Simulation summary

An In atom (bonded to 6 O; 3.19 Å from the defect) at interstitial H (charge +1; as a hydroxyl; nearest metals In at 2.4 Å, In at 2.6 Å, Ga at 2.9 Å, In at 3.0 Å and Ga at 3.1 Å) in amorphous InGaZnO4 was studied in HSE06 on r2SCAN geometries (remark: such values missed their lab check, which had only other elements; a learned potential made the glass), where its ¹¹⁵In nuclear quadrupole coupling constant (C_Q) equals -165 MHz.